Calculated properties

When HI* on Rh(111) at an acac precoverage of 1.9 nm⁻² (1.57 nm² cell, acac: acetylacetonate) is calculated with rev-vdW-DF2, the shortest interfacial I–Rh bond, adsorbate I to surface Rh is 2.63 Å and the length of the I–H bond in the adsorbed state is 1.67 Å.